DFT results

Q: What does GGA-PBEsol give for Au_6 cluster on the clean InP(110) surface (best structure from the search, no reaction with the substrate) (remark: the same calculation in r2SCAN+rVV10 missed its lab check; rests on an intact structure that is metastable against reacting with the surface; the flat form isn't level)?
A: The formation energy per metal atom (reference: bulk metal) is 0.46 eV, the energy released per atom on forming the adsorbed cluster from free gas-phase atoms (positive if exothermic) is 3.27 eV, the E_frag (4 + 2 atoms, fragments adsorbed) is 0.54 eV and the E_frag (3 + 3 atoms, fragments adsorbed) is 0.49 eV.

Task: estimate the r2SCAN+rVV10 result for a 3-atom Pd cluster on β-Si3N4(10-10) with 4.5 NH2 and 4.5 NH per nm² (lowest form found, unreacted with the surface) (remark: this method missed its lab check; this method wrongly makes the bulk metal magnetic; the flat form isn't level).
Answer: formation energy per metal atom (reference: bulk metal) 2.04 eV

Task: estimate the GGA-PBEsol result for a 5-atom Fe cluster on bare Si(100), with buckled dimers (p(2×2)) (lowest form found, unreacted with the surface) (remark: the same calculation in r2SCAN+rVV10 missed its lab check; an atom lies within the surface; rests on an intact structure that is metastable against reacting with the surface; the flat form isn't level).
Answer: formation energy per metal atom (reference: bulk metal) 0.67 eV and energy released per atom on forming the adsorbed cluster from free gas-phase atoms (positive if exothermic) 4.99 eV